Within r2SCAN on r2SCAN+rVV10 geometries, a surface Al atom (bonded to F and 4 O, and to F of the adsorbate; 1.9 Å below the adsorbate-free surface's top heavy atom) beside intact adsorbed hexafluorobutadiene on non-crystalline Al2O3 carrying 7.2 fluorine atoms per nm² of surface (at a coverage of 0.90/nm²) (remark: one small patch, and a learned potential made the glass; the surface is metastable, as it has a lower form) is found to have a Bader charge of Al (ground state) of 2.53 e and a Bader charge of Al (with the core hole, counting its charge) of 3.00 e.